Calculated properties

Calculations on rhombohedral La3 S6 Y1 (R-3) with r²SCAN+rVV10 yield an avg. on-site spring constant k of La of 127 N/m, an avg. on-site spring constant k of Y of 142 N/m and an avg. on-site spring constant k of S of 96 N/m.

Calculations on CaMnSbO6 (P-31c) with r²SCAN+U yield an avg. on-site spring constant k of Ca of 93 N/m, an avg. on-site spring constant k of Mn of 333 N/m, an avg. on-site spring constant k of Sb of 376 N/m and an avg. on-site spring constant k of O of 200 N/m.

Calculations on tetragonal stannic fluoride (I4/mmm) with r²SCAN+rVV10 yield an avg. on-site spring constant k of Sn of 537 N/m and an avg. on-site spring constant k of F of 152 N/m.

Calculations on BeP2 (C2/c) with r2SCAN meta-GGA yield an avg. on-site spring constant k of Be of 165 N/m and an avg. on-site spring constant k of P of 236 N/m.

Calculations on tetragonal Be1 Te2 Zn1 (P-4m2) with r²SCAN+rVV10 yield an avg. on-site spring constant k of Zn of 100 N/m, an avg. on-site spring constant k of Be of 92 N/m and an avg. on-site spring constant k of Te of 136 N/m.

Calculations on orthorhombic Eu1 K4 P2 S8 (Ibam) with r²SCAN+rVV10 yield an avg. on-site spring constant k of K of 27 N/m, an avg. on-site spring constant k of Eu of 70 N/m, an avg. on-site spring constant k of P of 382 N/m and an avg. on-site spring constant k of S of 135 N/m.

With r2SCAN meta-GGA, we obtain for tetragonal Eu1 Mo2 O8 Tl1 (P4/nnc) an avg. on-site spring constant k of Tl of 20 N/m, an avg. on-site spring constant k of Eu of 176 N/m, an avg. on-site spring constant k of Mo of 925 N/m and an avg. on-site spring constant k of O of 240 N/m.

Calculations on cubic Ge1 Ni2 Zn3 (Fd-3m) with r2SCAN meta-GGA yield an avg. on-site spring constant k of Ni of 137 N/m, an avg. on-site spring constant k of Zn of 73 N/m and an avg. on-site spring constant k of Ge of 179 N/m.

Calculations on monoclinic Ba1 O8 Ru2 (C2/m) with r2SCAN meta-GGA yield an avg. on-site spring constant k of Ba of 50 N/m, an avg. on-site spring constant k of Ru of 890 N/m and an avg. on-site spring constant k of O of 232 N/m.

With r2SCAN meta-GGA, we obtain for InAl2F9 (P321) an avg. on-site spring constant k of In of 358 N/m, an avg. on-site spring constant k of Al of 379 N/m and an avg. on-site spring constant k of F of 163 N/m.

With r2SCAN meta-GGA, we obtain for tetragonal Sn1 Te1 Zr1 (P4/nmm) an avg. on-site spring constant k of Zr of 130 N/m, an avg. on-site spring constant k of Sn of 139 N/m and an avg. on-site spring constant k of Te of 107 N/m.

Calculations on rhombohedral Al3 Bi5 Cl12 (R-3c) with r²SCAN+rVV10 yield an avg. on-site spring constant k of Bi of 89 N/m, an avg. on-site spring constant k of Al of 257 N/m and an avg. on-site spring constant k of Cl of 87 N/m.

Calculations on tetragonal Bi2 Br1 O4 Tm1 (P4/mmm) with r2SCAN meta-GGA yield an avg. on-site spring constant k of Tm of 181 N/m, an avg. on-site spring constant k of Bi of 224 N/m, an avg. on-site spring constant k of O of 161 N/m and an avg. on-site spring constant k of Br of 37 N/m.

Calculations on trigonal Mn1 O6 Sn1 Te1 (P321) with r²SCAN+U yield an avg. on-site spring constant k of Mn of 124 N/m, an avg. on-site spring constant k of Sn of 402 N/m, an avg. on-site spring constant k of Te of 746 N/m and an avg. on-site spring constant k of O of 237 N/m.

Calculations on orthorhombic Bi2 Cs2 Pd1 (Cmcm) with r²SCAN+rVV10 yield an avg. on-site spring constant k of Cs of 24 N/m, an avg. on-site spring constant k of Pd of 88 N/m and an avg. on-site spring constant k of Bi of 89 N/m.

With r2SCAN meta-GGA, we obtain for orthorhombic thallous selenate (Pnma) an avg. on-site spring constant k of Tl of 30 N/m, an avg. on-site spring constant k of Se of 888 N/m and an avg. on-site spring constant k of O of 225 N/m.

With r2SCAN meta-GGA, we obtain for trigonal Ca1 O6 Sb1 Ta1 (P-31c) an avg. on-site spring constant k of Ca of 97 N/m, an avg. on-site spring constant k of Ta of 495 N/m, an avg. on-site spring constant k of Sb of 603 N/m and an avg. on-site spring constant k of O of 230 N/m.

With r2SCAN meta-GGA, we obtain for Fe7Co (P4/mmm) an avg. on-site spring constant k of Fe of 178 N/m and an avg. on-site spring constant k of Co of 184 N/m.

Calculations on orthorhombic Mo1 O4 P1 (Cmcm) with r²SCAN+U yield an avg. on-site spring constant k of Mo of 355 N/m, an avg. on-site spring constant k of P of 1004 N/m and an avg. on-site spring constant k of O of 356 N/m.

With r²SCAN+U, we obtain for monoclinic La2 O6 V1 Zn1 (P21/c) an avg. on-site spring constant k of La of 175 N/m, an avg. on-site spring constant k of Zn of 141 N/m, an avg. on-site spring constant k of V of 349 N/m and an avg. on-site spring constant k of O of 159 N/m.

Calculations on monoclinic Ca1 Sn5 Te6 (C2/m) with r²SCAN+rVV10 yield an avg. on-site spring constant k of Ca of 61 N/m, an avg. on-site spring constant k of Sn of 41 N/m and an avg. on-site spring constant k of Te of 58 N/m.

With r2SCAN meta-GGA, we obtain for triclinic Li6 O7 Pb2 (P-1) an avg. on-site spring constant k of Li of 68 N/m, an avg. on-site spring constant k of Pb of 358 N/m and an avg. on-site spring constant k of O of 151 N/m.

With r²SCAN+U, we obtain for monoclinic Mn1 Na1 O6 Si2 (C2/c) an avg. on-site spring constant k of Na of 63 N/m, an avg. on-site spring constant k of Mn of 326 N/m, an avg. on-site spring constant k of Si of 717 N/m and an avg. on-site spring constant k of O of 326 N/m.

Calculations on Hf3Zn3C (Fd-3m) with r2SCAN meta-GGA yield an avg. on-site spring constant k of Hf of 181 N/m, an avg. on-site spring constant k of Zn of 101 N/m and an avg. on-site spring constant k of C of 211 N/m.

Calculations on orthorhombic Ba1 Lu2 S4 (Pnma) with r2SCAN meta-GGA yield an avg. on-site spring constant k of Ba of 80 N/m, an avg. on-site spring constant k of Lu of 135 N/m and an avg. on-site spring constant k of S of 105 N/m.

Calculations on Sr6HfO8 (Fm-3m) with r2SCAN meta-GGA yield an avg. on-site spring constant k of Sr of 127 N/m, an avg. on-site spring constant k of Hf of 345 N/m and an avg. on-site spring constant k of O of 125 N/m.

With r2SCAN meta-GGA, we obtain for tetragonal Er4 F1 Na5 O16 Si4 (I-4) an avg. on-site spring constant k of Na of 49 N/m, an avg. on-site spring constant k of Er of 255 N/m, an avg. on-site spring constant k of Si of 766 N/m, an avg. on-site spring constant k of O of 283 N/m and an avg. on-site spring constant k of F of 91 N/m.

Calculations on Ca6Sn2NH (Fm-3m) with r2SCAN meta-GGA yield an avg. on-site spring constant k of Ca of 82 N/m, an avg. on-site spring constant k of Sn of 62 N/m, an avg. on-site spring constant k of N of 144 N/m and an avg. on-site spring constant k of H of 31 N/m.

Calculations on monoclinic diyttrium trichloride (C2/m) with r²SCAN+rVV10 yield an avg. on-site spring constant k of Y of 129 N/m and an avg. on-site spring constant k of Cl of 75 N/m.

With r²SCAN+rVV10, we obtain for orthorhombic As1 B1 Ba1 S4 (Pnma) an avg. on-site spring constant k of Ba of 65 N/m, an avg. on-site spring constant k of B of 317 N/m, an avg. on-site spring constant k of As of 174 N/m and an avg. on-site spring constant k of S of 159 N/m.

Calculations on BiAsO3 (P21/c) with r²SCAN+rVV10 yield an avg. on-site spring constant k of Bi of 194 N/m, an avg. on-site spring constant k of As of 414 N/m and an avg. on-site spring constant k of O of 195 N/m.

Calculations on monoclinic caesium tetrachloroaurate (C2/c) with r²SCAN+rVV10 yield an avg. on-site spring constant k of Cs of 27 N/m, an avg. on-site spring constant k of Au of 309 N/m and an avg. on-site spring constant k of Cl of 91 N/m.